Simulation summary

wurtzite SiC was studied in PET-OMAD-S (machine-learned potential), where its elastic stiffness c44 equals 155.6 GPa, its Poisson's ratio ν$_{H}$ in the Hill approximation equals 0.161, its hardness (Vickers, empirical estimate) equals 28.11 GPa, its polycrystalline longitudinal sound velocity equals 11.97 km/s, its polycrystalline shear wave velocity equals 7.610 km/s and its Debye characteristic temperature from elastic data equals 1143 K. In experiments on SiC (adamantine), the Debye temperature is 1185 K (single crystal). In experiments on SiC (alpha, P63mc), the Poisson's ratio is 0.14 (ceramic, 298 K, hot-pressed). In experiments on SiC (phase not stated), the longitudinal speed of sound is 11.82 km/s (ceramic, 293 K, sintered) and the transverse speed of sound is 7600 m/s (ceramic, 1.8% porosity). In experiments on SiC (α, P63mc), the Vickers hardness is 2500 kgf/mm² (pressureless-sintered dense commercial ceramic).
Within PET-OMAD-S (machine-learned potential), TaP (space group Fdd2) is found to have an elastic stiffness c44 of 107.2 GPa, a Poisson's ratio ν$_{H}$ in the Hill approximation of 0.272, a polycrystalline longitudinal sound velocity of 5.521 km/s, a polycrystalline shear wave velocity of 3.091 km/s and a Debye characteristic temperature from elastic data of 411.3 K.